DFT results

## Sc2Mo in Cmcm
r²SCAN results
mean surface energy of the equilibrium shape: 1.18 J/m²
share of the equilibrium shape on its main form of face: 36 %
flatness of the equilibrium shape: 1.45
elongation of the equilibrium shape: 1.1
sphericity of the equilibrium shape: 0.89
formation energy of a 5 nm particle: 0.396 eV per atom

## NdPS in Pnma
r²SCAN+rVV10 results
formation energy: -1.84 eV/atom

## L21 Ru2NbGa(110) slab
the study of adsorption in HSE06+D4 (starting from r²SCAN's structures) results
adsorption energy of CO by HSE06+D4: -2.58 eV

## CdFeCl4 in P-42c
r²SCAN+U+rVV10 results
density: 3.18 g/cm³
energy above competing phases: 110 meV/atom

## PrGa2Al2 in I4/mmm
r²SCAN results
shear modulus: 33 GPa
Young's modulus: 87 GPa

## stannite-type CuZn2GaSe4, neutral vacant selenium site (Va_Se), Se-rich conditions
HSE06 results
formation energy: 3.24 eV

## BaMg2Ge2 in I4/mmm
r²SCAN results
mean energy of a set of vacancies: 1.19 eV

## Au7ZnAl2 in I4/mmm
r²SCAN results
volume: 17.7 Å³/atom

## thortveitite-type Cd2As2O7 in C2/m
r²SCAN+rVV10 results
density-of-states mass of the electrons: 0.30 mₑ
density-of-states mass of the holes: 2.74 mₑ
electrons' least distance to the next band, among the states near their edge: 4.31 eV
electron mass in the lightest direction: 0.30 mₑ
electron mass in the heaviest direction: 0.32 mₑ
distance from the electrons' edge to the other spin's: 0.00 eV

## Mg3ZnS4(210) slab in Pmn21
r²SCAN+rVV10 results
surface energy: 0.69 J/m2

## AgCdInS3(110) slab in Cc
r²SCAN+rVV10 results
surface energy: 0.54 J/m2

## LaTaN3 in P21/c
HSE06 results
calculated least direct gap: 1.54 eV
calculated band gap with spin-orbit coupling: 1.43 eV

## FeNbSe3 in P21/m
r²SCAN+rVV10 results
barrier to sliding: 3.22 meV/Å²
barrier to sliding, at the harder gap if there are two: 3.22 meV/Å²

## K2UOS3 in Pnma, (101) surface
r²SCAN results
ionization energy: 4.26 eV

## Gd2Os in Fm-3m, (331) surface
r²SCAN+rVV10 results
work function: 3.05 eV

## Sr4Te3 in R-3m, (0001) surface
vdW-DF3-opt2 results
work function: 3.43 eV

## UWC2 in Pnma
r²SCAN results
formation energy: -0.38 eV/atom

## half-Heusler HoNiBi
r²SCANh results
remark: 4f levels left out
calculated least direct gap: 1.32 eV
calculated band gap with spin-orbit coupling: 0.50 eV

## LiZnPS4 in I-4
HSE06 results
calculated least direct gap: 4.03 eV

## Ti2ON2 in P1
HSE06 results
calculated band gap: 2.14 eV

## LiSc4Pd3Pt24 in P4/mmm, nonmagnetic calculation
r²SCAN results
density: 17.50 g/cm³
cohesive energy: 5.82 eV/atom
states at Fermi level: 0.98 per eV per atom

## MnCdBi in P4/nmm
r²SCAN results
volume: 23.8 Å³/atom

## CuAuInAlTe4 in I-4
HSE06+D3 results
formation energy: -0.31 eV/atom

## Ba24VSi7O40 in I-4m2
r²SCAN0 results
remark: the magnetic order is undecided
net magnetic moment: 0.01 μB/atom

## Rb2Ca2(SO4)3 langbeinite(110) slab
r²SCAN results
remark: perhaps lowered by a distortion
surface energy: 0.60 J/m2

## AgIn3P2Se2 in P-4m2
r²SCAN+rVV10 results
remark: no self-trapped carrier was found
hole self-trapping energy: 0.00 eV

## Ag4Zn3Al2 in P-1, oxygen interstitial (O_i)
r²SCAN results
binding energy of one added O atom: 2.81 eV
volume that one added O atom takes up: 11.4 Å³
change of the cell's net moment with one O atom added: 0.00 μB

## TiTaSb in I4/mmm
r²SCAN results
density: 10.02 g/cm³
cohesive energy: 5.23 eV/atom
states at Fermi level: 0.552 per eV per atom

## CuScS2 in P3m1
r²SCAN results
density: 3.96 g/cm³
energy above competing phases: -30 meV/atom
cohesive energy: 4.95 eV/atom

## rock salt PbPo
r²SCAN+rVV10 results
shear modulus: 25 GPa
Young's modulus: 63 GPa

## KHo(CO3)2(22-1) slab in C2/c
r²SCAN results
surface energy: 0.51 J/m2

## Pd5Au2Sb in I4/mmm, (112) surface
r²SCAN results
surface energy: 1.30 J/m2